Calculated properties

With DFT-r2SCAN, we obtain for Mn5SiO12 [Cmmm] a ρ_calc of 5.10 g/cm^3, an energy above the convex hull of competing phases of 40 meV per atom and a cohesive energy per atom of 5.19 eV atom⁻¹.
With DFT-r2SCAN, we obtain for ε1-Cu3Ge [Pmmn] a ΔEf of 0.01 eV atom⁻¹.
With r²SCAN+rVV10, we obtain for CuAu2TiSe4 (copper gold titanium selenide) [P-42m] a mean atomic volume of 24.7 Å3/atom.
With DFT-r2SCAN, we obtain for W9C [P4/mnc] a net magnetic moment μ of 0.00 μ_B/atom.
Calculations on the (100) surface of BaIrGe3 [I4mm] with DFT-r2SCAN yield an E_surf of 0.86 J m⁻².
Calculations on Hf3B (hafnium boride) [Pnma] with DFT-r2SCAN yield a ΔEf of -0.30 eV atom⁻¹.
Calculations on PtMnMgCuSe4 [R3m] with r²SCAN+rVV10 yield a ΔEf of -0.70 eV atom⁻¹.
Calculations on the (100) face of Co3NiAlSi3 (cobalt nickel aluminum silicide) [P2_1] (non-spin-polarized) with DFT-r2SCAN yield an E_surf of 2.02 J m⁻².
With DFT-r2SCAN, we obtain for Cu2RuO4 (copper ruthenium oxide) [P2/m] a mean atomic volume of 10.7 Å3/atom.
With r²SCAN+U, we obtain for MnFeO3 [Ibca] a B0 of 185 GPa.
With DFT-r2SCAN, we obtain for Al2TaO5 [P3] a ΔEf of -3.10 eV atom⁻¹.
With DFT-r2SCAN, we obtain for BaPt2O5 [Fmmm] a ρ_calc of 8.37 g/cm^3, an energy above the convex hull of competing phases of 90 meV per atom and a cohesive energy per atom of 4.68 eV atom⁻¹.
With DFT-r2SCAN, we obtain for AlOsO4 (aluminum osmium oxide) [C2/m] a largest site-resolved magnetic moment of 0.84 μ_B, a μ_0M_s of 0.00 T and an energy by which FM order is favored over the best competing order of -99 meV per magnetic atom.
Calculations on LiAlSe2O8 [P-4] with AFQMC on cohesion (against r²SCAN) yield an AFQMC correction to the cohesive energy of 0.00 eV atom⁻¹.
With DFT-HSE06, we obtain for W2MoN6 (tungsten molybdenum nitride) [Cmcm] a theoretical VBM–CBM gap of 1.70 eV.
Calculations on RbHgF2 [P-1] with HSEsol yield a mean atomic volume of 21.8 Å3/atom.